First-principles data

Calculations on a neutral chromium vacancy (Vac$_{\mathrm{Cr}}$) (next to 4 Cr and 4 V) in VCr$_2$Mn (F$\bar{4}$3m, no. 216) (32 atoms per supercell) with DFT-PBEsol yield a density of states N(E) averaged over approximately E$_F$ ± 0.4 eV of 0.730 states/eV per atom, a total spin moment m$_s$ of the cell of 0.000 Bohr magnetons and a maximum site-projected spin moment of 0.000 Bohr magnetons.
With DFT-r2SCAN, we obtain for Hf$_2$Pt$_3$ (I4/mmm, no. 139) a volume of 18 Å³/atom.
With vdW-DF3-opt2, we obtain for Ti$_4$CP$_2$N (P$\bar{3}$m1, no. 164) a density of states N(E) averaged over approximately E$_F$ ± 0.2 eV of 0.463 states/eV per atom.
Calculations on Sc$_2$Te (I4/mmm, no. 139) with DFT-r2SCAN yield a density of states N(E) averaged over approximately E$_F$ ± 0.4 eV of 0.854 states/eV per atom.
Calculations on Ge$_2$Si$_3$C$_5$ (Imm2, no. 44) with DFT (LDA) yield a volume of 12 Å³/atom.
Calculations on ScSbSe$_3$ (P2$_1$/m, no. 11) with rVV10 yield a minimum optical phonon frequency ω$_{min}$ at the Γ point (imaginary modes negative) of 48.69 cm-1.
With PET-OMat-S (machine-learned potential), we obtain for SrAg$_3$Ga$_2$(110) (C2/m, no. 12) (8.2 Å thick film) a γ$_{surf}$ of 0.7 J m-2.
Calculations on a zirconium atom occupying a calcium lattice site (Zr$_{\mathrm{Ca}}$) in CaRuZn (C2/m, no. 12) (substituted fraction x = 1/12) with SG4 yield a density of states N(E) averaged over approximately E$_F$ ± 0.4 eV of 0.674 states/eV per atom.
With HISS, we obtain for the (110) surface of AgAsO3 (C2/m) (8.2 Å film) a calculated band gap of 3.8 eV.
With SevenNet-l3i5 (machine-learned potential), we obtain for MnAuAg(110) (I4mm, no. 107) (11.7 Å thick film) a γ$_{surf}$ of 0.7 J m-2.
Calculations on Co$_3$Pt$_3$Ni(11$\bar{2}$0) (R3m, no. 160) (4.0 Å thick film) with DFT-r2SCAN yield a workfunction of 4.6 eV.
With PET-OMAD-S (machine-learned potential), we obtain for ScIrGa$_2$ (P2$_1$/m, no. 11) a minimum optical phonon frequency ω$_{min}$ at the Γ point (imaginary modes negative) of 74.45 cm-1.
With M06-SX, we obtain for Sr3CaS4 (Cmmm) a calculated width of the largest electronic gap close to E$_F$ of 3.569 eV and a calculated E$_{LUMO}$ − E$_{HOMO}$ of 3.569 eV.
With DFT-r2SCAN, we obtain for Fe2Co3Pt5 (P4/mmm) a density of states N(E) averaged over approximately E$_F$ ± 0.2 eV of 0.681 states/eV per atom, a spin polarisation of the electronic states near the Fermi level of -58.25 % and a maximum site-projected spin moment of 3.266 Bohr magnetons.
With DFT-r2SCAN, we obtain for CsTlTcFCl$_5$ (Imm2, no. 44) a volume of 27 Å³/atom.
With DFT-PBEsol, we obtain for W$_4$Ni$_{11}$Pt (I$\bar{4}$2m, no. 121) a density of states N(E) averaged over approximately E$_F$ ± 0.4 eV of 0.394 states/eV per atom.
Calculations on FeCo5Pd2 (P3m1) with DFT-PBEsol (remark: without LO-TO splitting) yield a highest Γ-point phonon frequency of 294 cm-1.
With HSE12, we obtain for the (100) surface of LiBaGaP2 (C2/m) (21.6 Å film) a calculated band gap of 1.5 eV.
With DFT-PBEsol, we obtain for a selenium atom occupying an antimony lattice site (Se$_{\mathrm{Sb}}$) in In$_7$As$_5$Sb$_2$ (C2/m, no. 12) (substituted fraction x = 1/4) a density of states N(E) averaged over approximately E$_F$ ± 0.4 eV of 0.470 states/eV per atom.
With DFT-r2SCAN, we obtain for a neutral Ge-on-Ta antisite in Ta4VGe3 (C2/c) (32-atom cell) a density of states N(E) averaged over approximately E$_F$ ± 0.4 eV of 0.513 states/eV per atom.
Calculations on a neutral oxygen interstitial defect (O$_{\mathrm{i}}$) in Ti$_2$InGa (P4/mmm, no. 123) (32 atoms per supercell) with DFT-HSE06 yield a density of states N(E) averaged over approximately E$_F$ ± 0.4 eV of 0.460 states/eV per atom.
With DFT-r2SCAN, we obtain for YbNi$_2$P$_2$ (Fmmm, no. 69) a lattice constant a of 5.423 angstrom, a lattice parameter b of 5.427 angstrom, a cell parameter along the c axis of 9.320 angstrom, a volumetric mass density of 8.533 g/cc, a mean nearest-neighbour distance of 2.393 angstrom and a P–neighbour distance averaged over the 5 closest atoms of 2.262 angstrom.
Calculations on a manganese atom occupying a cobalt lattice site (Mn$_{\mathrm{Co}}$) in NbIr$_2$Co (P4/mmm, no. 123) (substituted fraction x = 1/8) with r2SCAN+rVV10 yield a density of states N(E) averaged over approximately E$_F$ ± 0.4 eV of 0.667 states/eV per atom, a spin polarisation of the electronic states near the Fermi level of -8.28 %, a total spin moment m$_s$ of the cell of 11.73 Bohr magnetons and a maximum site-projected spin moment of 3.465 Bohr magnetons.
Calculations on InS (Cmcm, no. 63) with rev-vdW-DF2 yield a conduction-band effective mass of 0.12 mₑ. Experiment gives InS (orthorhombic, Pnnm) an electron mass of 0.4 m_e.